Computed values

r2SCAN+D3(BJ) gives AlInB6N6P2 (C2) an atomic volume of 22 A^3/atom.